Q: What does r²SCAN+D3(BJ) give for GeSbSe3 in R-3 (-0.5% uniaxial strain along [1-100])?
A: The strain energy per atom is 0.126 meV per atom and the σ (uniaxial, tension positive) is -0.308 GPa.

Task: estimate the rVV10 result for MnNiPdSe6 in P312 (remark: not the ground state).
Answer: formation enthalpy -0.3 eV per atom

Task: estimate the optPBE-vdW result for orthorhombic PdZnZr₄ in Cmmm.
Answer: computed energy band gap 0.0 eV

Q: What does optB88-vdW give for rocksalt CaSe (+0.5% uniaxial deformation along [111])?
A: The average volume per atom is 26 Å^3/atom.

Q: What does PBEsol give for Al5PAsSb3 in R3m?
A: The computed smallest direct gap is 0.340 eV.

Task: estimate the r²SCAN result for rhombohedral F₆PTl in R3̄m (+1.6% biaxial strain parallel to (0001)) (remark: without LO-TO splitting).
Answer: highest phonon wavenumber at q = 0 (without LO–TO splitting) 796 cm^-1

Task: estimate the r²SCAN result for orthorhombic CHf₃N₃Zr in Pmm2.
Answer: formation enthalpy -1.7 eV per atom

Task: estimate the SG4 result for LaIr3Cu2 in P6/mmm.
Answer: density of states within about 0.2 eV of the Fermi energy 0.807 states/eV per atom

Task: estimate the r²SCAN result for orthorhombic GaRhS in Pmn2₁ (+2% strain along the [010] axis, no transverse cell relaxation).
Answer: frequency of the lowest Γ-point optical mode (negative values denote imaginary frequencies) 83.85 cm^-1

Task: estimate the PBEsol result for Mg2Hg2Se3Te in R3m (-1% biaxial strain in the (11-20) plane).
Answer: average volume per atom 29 Å^3/atom

Task: estimate the PBEsol+D3 result for γ′-GaSe (-4.5% biaxial strain parallel to (0001)).
Answer: strain energy per atom 38.94 meV per atom and average in-plane stress (tensile positive) -6.201 GPa

Q: What does BLYP give for tetragonal Cu₄SnTe₄ in I4̄2m (remark: doubtful: it includes the strain energy of another functional's geometry)?
A: The formation enthalpy is 0.0 eV per atom.

Q: What does HSE06 give for rhombohedral AgCuF₆ in R3̄ (+2.4% (112̄0) biaxial strain, out-of-plane dimension fixed) (remark: doubtful: two programs disagree under PBEsol)?
A: The computed energy band gap is 2.3 eV.

Task: estimate the LAK result for Ca2FeCo3Si2P2 in C2.
Answer: density of states within about 0.2 eV of the Fermi energy 0.349 states/eV per atom

Q: What does mBEEF give for rhombohedral ordered Mg₀.₂Zn₀.₈O in R3̄m?
A: The conduction-band effective mass is 0.25 mₑ.

Task: estimate the r²SCAN+SOC result for orthorhombic Cd₅LiPd₂ in Cmmm.
Answer: formation enthalpy -0.3 eV per atom

Q: What does PET-OMAD-S (machine-learned potential) give for trigonal ordered MgSe₀.₅Te₀.₅ in P3m1 (under 3 GPa pressure)?
A: The average volume per atom is 28 Å^3/atom.

Q: What does r²SCAN give for rhombohedral InMg₂Ni₃ in R3̄m?
A: The room-temperature resistivity is 21 uOhm cm.

Task: estimate the PET-OMat-S+D3(BJ) (machine-learned potential) result for MgZnO2 in P-6m2 (+3% biaxial strain in the (10-10) plane).
Answer: average volume per atom 12 Å^3/atom

Task: estimate the PBEsol result for LiLuSTe in P3m1.
Answer: bulk elastic modulus 43 GPa

Task: estimate the SCAN result for L21 InPt₂Sc (remark: doubtful: it includes the strain energy of another functional's geometry).
Answer: formation enthalpy -1.1 eV per atom

Task: estimate the PBEsol result for monoclinic CoSi in C2/m.
Answer: average volume per atom 11 Å^3/atom

Task: estimate the HSE06 result for orthorhombic NW in Pnma.
Answer: density of states within about 0.2 eV of the Fermi energy 0.280 states/eV per atom

Q: What does GW (G0W0 from r²SCAN) give for cubic MgRhTiTl in F4̄3m?
A: The computed energy band gap is 0.8 eV.

Task: estimate the r²SCAN result for tetragonal IrNi in P4/mmm (using the IrRh cell parameters).
Answer: magnetic moment 0.9 μ_B/atom

Q: What does r²SCAN+D3(BJ) give for triclinic GeHg₃S₄ in P1?
A: The formation enthalpy is -0.3 eV per atom.

Task: estimate the PET-OMAD-S (machine-learned potential) result for NbSi in Pnma.
Answer: frequency of the lowest Γ-point optical mode (negative values denote imaginary frequencies) 160.0 cm^-1

Q: What does HSE06 give for orthorhombic InMgZr₂ in Cmmm (remark: doubtful: it includes the strain energy of another functional's geometry)?
A: The formation enthalpy is -0.2 eV per atom.

Q: What does PBEsol give for cubic ordered Ge₀.₅Si₂.₅N₄ in F4̄3m?
A: The frequency of the lowest Γ-point optical mode (negative values denote imaginary frequencies) is 282.7 cm^-1, the directionally averaged lattice thermal conductivity κ_L at 300 K is 80.92 W m⁻¹ K⁻¹ and the Tr(κ_L)/3 at 300 K with zero isotopic mass variance is 86.40 W m⁻¹ K⁻¹.

Q: What does GAM give for tetragonal MgZn₈ in I4/mmm?
A: The density of states within about 0.2 eV of the Fermi energy is 0.337 states/eV per atom.

Task: estimate the HSE06 result for rhombohedral Cr₃Hf₂Mn in R3̄m (+1.2% uniaxial deformation along [112̄0]).
Answer: computed energy band gap 0.0 eV

Task: estimate the PBEsol result for SrTiO3 in R-3c.
Answer: one-third of the trace of the high-frequency dielectric tensor 6.321, n_∞ (orientational average) 2.514 and extraordinary minus ordinary refractive index -0.007
In the lab, SrTiO3 (Pm-3m) shows an electronic permittivity of 6.1 (refractive index squared). In the lab, SrTiO3 (cubic, Pm-3m) shows a refractive index of 2.409 (at 589 nm, synthetic). In the lab, SrTiO3 (phase not stated) shows a size of the birefringence of 0.0024 (single crystal, fully 18O-substituted, approximate low-temperature maximum, under 1.40 kV/cm along [110], rotating analyzer).